amorphous In-Ga-Zn oxide (In:Ga:Zn = 4:1:1), Ga atom (bonded to 5 O; 2.38 Å from the defect) at an O vacancy holding two H (charge +2; as one H on metal and a hydroxyl; the missing O was bonded to 3 In; nearest metals In at 2.1 Å, In at 2.1 Å, In at 2.2 Å, In at 3.0 Å and In at 3.5 Å); HSE06 on r2SCAN geometries (remark: such values missed their lab check; a learned potential made the glass; the structure isn't a minimum in HSE06); gallium-71 quadrupolar coupling C_Q 12.8 MHz
amorphous Ga-Zn oxide (Ga:Zn = 5:1), Ga atom (bonded to 5 O; 4.00 Å from the defect) at an O vacancy (charge 0; the missing O was bonded to 3 Ga; nearest metals Ga at 1.5 Å, Ga at 1.6 Å, Ga at 2.1 Å, Ga at 3.6 Å and Ga at 3.7 Å); DFT (r2SCAN) (remark: such values missed their lab check; a learned potential made the glass); gallium-71 quadrupolar coupling C_Q 12.7 MHz; η (EFG) 0.60
amorphous InGaO_x (In/Ga = 1/5), Ga atom (bonded to 4 O; to 5 O without the defect; 3.81 Å from the defect) at an O vacancy holding one H (charge +1; as H on metal; the missing O was bonded to 3 Ga; nearest metals Ga at 2.0 Å, Ga at 2.1 Å, Ga at 2.2 Å, In at 3.5 Å and In at 3.7 Å); LAK on r2SCAN geometries (remark: such values missed their lab check; a learned potential made the glass); gallium-71 quadrupolar coupling C_Q 28.6 MHz
Ga$_{2}$O$_{3}$ with an amorphous structure, Ga atom (bonded to 5 O; 3.06 Å from the defect) at interstitial H (charge -1; as a hydroxyl; nearest metals Ga at 2.5 Å, Ga at 2.6 Å, Ga at 3.1 Å, Ga at 3.1 Å and Ga at 3.2 Å); HSE06 on r2SCAN geometries (remark: such values missed their lab check; a learned potential made the glass; metals trap two of the electrons; includes a lasting rearrangement of the glass); gallium-71 quadrupolar coupling C_Q -21.1 MHz
amorphous Ga-Zn oxide (Ga:Zn = 1:2), Ga atom (bonded to 4 O; 3.98 Å from the defect) at an O vacancy (charge +2; the missing O was bonded to 1 Ga and 2 Zn; nearest metals Zn at 1.7 Å, Ga at 2.6 Å, Zn at 3.1 Å, Zn at 3.2 Å and Ga at 3.3 Å); DFT (r2SCAN) (remark: such values missed their lab check; a learned potential made the glass); gallium-71 quadrupolar coupling C_Q 13.5 MHz; η (EFG) 0.81
amorphous InGaO_x (In/Ga = 1/2), Ga atom (bonded to 4 O; to 5 O without the defect; 2.16 Å from the defect) at an O vacancy (charge +2; the missing O was bonded to 3 Ga; nearest metals Ga at 1.9 Å, Ga at 2.2 Å, Ga at 2.6 Å, In at 2.8 Å and Ga at 3.1 Å); HSE06 on r2SCAN geometries (remark: such values missed their lab check; a learned potential made the glass; includes a lasting rearrangement of the glass; the sign means little, as η is near 1); gallium-71 quadrupolar coupling C_Q -23.0 MHz
amorphous InGaO_x (In/Ga = 2/1), Ga atom (bonded to 4 O; 3.90 Å from the defect) at interstitial H (charge -1; as a hydroxyl; nearest metals Ga at 2.4 Å, In at 2.6 Å, Ga at 2.8 Å, In at 3.0 Å and In at 3.1 Å); HSE06 on r2SCAN geometries (remark: such values missed their lab check; a learned potential made the glass; metals trap two of the electrons, and in HSE06 such forms are almost never as stable as charge +1); gallium-71 quadrupolar coupling C_Q -15.5 MHz
a-In–Ga–Zn–O with cation ratio In:Ga:Zn = 1:4:1, Ga atom (bonded to 5 O at 1.81 to 2.04 Å), quenched, defect-free, sample ID 8; DFT (r2SCAN) (remark: such values missed their lab check; a learned potential made the glass); gallium-71 quadrupolar coupling C_Q 22.1 MHz; η (EFG) 0.25
amorphous InGaZnO4, Ga atom (bonded to 4 O; 3.99 Å from the defect) at interstitial H (charge -1; as H on metal; nearest metals In at 1.8 Å, In at 2.2 Å, Zn at 2.4 Å, Ga at 3.1 Å and Ga at 3.3 Å); LAK on r2SCAN geometries (remark: such values missed their lab check; a learned potential made the glass; usually not the lowest form at this charge; includes a lasting rearrangement of the glass); gallium-71 quadrupolar coupling C_Q -17.8 MHz
amorphous In-Ga-Zn oxide (In:Ga:Zn = 1:3:6), Ga atom (with a share of the trapped electrons; neighbours O at 1.86, 1.90, 1.99 and 2.11 Å; nearest metal In at 2.65 Å; 3.57 Å from the defect) at interstitial H (charge -1; as a hydroxyl; nearest metals Zn at 2.6 Å, Zn at 2.6 Å, Zn at 2.6 Å, Ga at 2.7 Å and Zn at 2.7 Å); HSE06 on r2SCAN geometries (remark: such values missed their lab check; a learned potential made the glass; metals trap two of the electrons, and in HSE06 such forms are almost never as stable as charge +1; includes a lasting rearrangement of the glass); gallium-71 quadrupolar coupling C_Q 10.6 MHz; η (EFG) 0.66
a-In–Ga–Zn–O with cation ratio In:Ga:Zn = 2:1:1, Ga atom (bonded to 4 O; 3.46 Å from the defect) at interstitial H (charge -1; as H on metal; nearest metals In at 1.8 Å, Ga at 1.9 Å, Ga at 2.7 Å, Ga at 3.2 Å and In at 3.2 Å); DFT (r2SCAN) (remark: such values missed their lab check; a learned potential made the glass; the structure isn't a minimum in HSE06; usually not the lowest form at this charge; includes a lasting rearrangement of the glass; the sign means little, as η is near 1); gallium-71 quadrupolar coupling C_Q -21.4 MHz; η (EFG) 0.91
a-In–Ga–Zn–O with cation ratio In:Ga:Zn = 2:3:1, Ga atom (bonded to 4 O at 1.80 to 1.86 Å) (the lower in coupling of 2 such), quenched, defect-free, sample ID 7; HSE06 on r2SCAN geometries (remark: such values missed their lab check; a learned potential made the glass); gallium-71 quadrupolar coupling C_Q -9.4 MHz
a-In–Ga–Zn–O with cation ratio In:Ga:Zn = 1:1:4, Ga atom (bonded to 4 O; 3.23 Å from the defect) at interstitial H (charge -1; as a hydroxyl; nearest metals Zn at 2.5 Å, Zn at 2.5 Å, Zn at 2.5 Å, Zn at 2.8 Å and Ga at 3.2 Å); HSE06 on r2SCAN geometries (remark: such values missed their lab check; a learned potential made the glass; it may ionize in a larger cell; metals trap two of the electrons, and in HSE06 such forms are almost never as stable as charge +1); gallium-71 quadrupolar coupling C_Q 7.1 MHz
amorphous GaZnO_x (Ga/Zn = 1/1), Ga atom (bonded to 5 O at 1.88 to 1.97 Å), quenched, defect-free, sample ID 8; DFT (r2SCAN) (remark: such values missed their lab check; a learned potential made the glass); gallium-71 quadrupolar coupling C_Q 14.1 MHz; η (EFG) 0.37
a-In–Ga–Zn–O with cation ratio In:Ga:Zn = 2:1:3, Ga atom (bonded to 4 O; 2.96 Å from the defect) at interstitial H (charge -1; as H on metal; nearest metals Zn at 1.6 Å, Zn at 1.7 Å, Zn at 2.8 Å, Zn at 2.8 Å and Ga at 3.0 Å); LAK on r2SCAN geometries (remark: such values missed their lab check; a learned potential made the glass; usually not the lowest form at this charge); gallium-71 quadrupolar coupling C_Q 18.5 MHz
a-In–Ga–Zn–O with cation ratio In:Ga:Zn = 1:2:1, Ga atom (bonded to 4 O; 3.84 Å from the defect) at interstitial H (charge +1; as a hydroxyl; nearest metals Zn at 2.4 Å, Ga at 2.5 Å, In at 2.7 Å, Zn at 2.8 Å and Zn at 2.9 Å); DFT (r2SCAN) (remark: such values missed their lab check; a learned potential made the glass); gallium-71 quadrupolar coupling C_Q 19.0 MHz; η (EFG) 0.46